Computed values

interstitial hydrogen in amorphous indium tungsten oxide (In:W = 5:1) (sample-averaged) was studied in HSE06 + transition-state theory with r2SCAN prefactors (remark: a learned potential made the glass; the activation energy is too high, to judge by measurements on In-Ga-Zn oxides), where its activation energy E_a for diffusion of the defect with charge +1 between 100 and 400 °C equals 1.31 eV.